{"formula": "H interstitial near the interface between HfO2/SiO2 and Si0.5Ge0.5(001) strained to Si", "case": "0.6 Å into the amorphous SiO2 from interface 1, the upper (001) face of Si0.5Ge0.5 against SiO2, bonded to 1 Ge + 1 Si at charge +1, bonded to 1 Si at charge -1", "xc": "HSE06", "remark": "one site in one model; its rebonding leaves an atom further out short of a bond; this method missed its lab check", "transition level above valence band of Si0.5Ge0.5 (0/-1) [eV]": 0.36, "transition level below conduction band of Si0.5Ge0.5 (0/-1) [eV]": 0.37, "transition level above valence band of amorphous SiO2 (0/-1) [eV]": 4.81, "transition level below conduction band of amorphous SiO2 (0/-1) [eV]": 2.67, "transition level above valence band of amorphous HfO2 (0/-1) [eV]": 4.07, "transition level below conduction band of amorphous HfO2 (0/-1) [eV]": 1.48}
{"formula": "interstitial H near the interface of SiO2 on relaxed Si0.5Ge0.5(001)", "case": "Si0.5Ge0.5 side of interface 1, 0.3 Å in, coordinated by 2 Si when charged +1 and by 1 Si when charged -1", "xc": "HSE06", "remark": "one site in one model; this method missed its lab check", "transition level above valence band of Si0.5Ge0.5 (+1/-1) [eV]": 0.56, "transition level below conduction band of Si0.5Ge0.5 (+1/-1) [eV]": 0.37, "transition level above valence band of amorphous SiO2 (+1/-1) [eV]": 4.84, "transition level below conduction band of amorphous SiO2 (+1/-1) [eV]": 2.64}